Simulation summary

compound  symmetry  functional  result
tetragonal Ti$_5$Ru$_4$Ir  P4/mmm  r²SCAN  states at the Fermi level per eV per atom of its element (Ti 3d) 0.40; states at the Fermi level per eV per atom of its element (Ru 4d) 0.13; states at the Fermi level per eV per atom of its element (Ir 5d) 0.61
TiW  I4/mmm  r²SCAN  states at the Fermi level per eV per atom of its element (Ti 3d) 1.37; states at the Fermi level per eV per atom of its element (W 5d) 0.87
ScRh4In3  I4/mmm  r²SCAN  states at the Fermi level per eV per atom of its element (Sc 3d) 0.26; states at the Fermi level per eV per atom of its element (Rh 4d) 0.47; states at the Fermi level per eV per atom of its element (In 5s) 0.015; states at the Fermi level per eV per atom of its element (In 5p) 0.23
cubic ScMgPd$_2$  Fm$\bar{3}$m  r²SCAN  states at the Fermi level per eV per atom of its element (Sc 3d) 0.92; states at the Fermi level per eV per atom of its element (Pd 4d) 0.17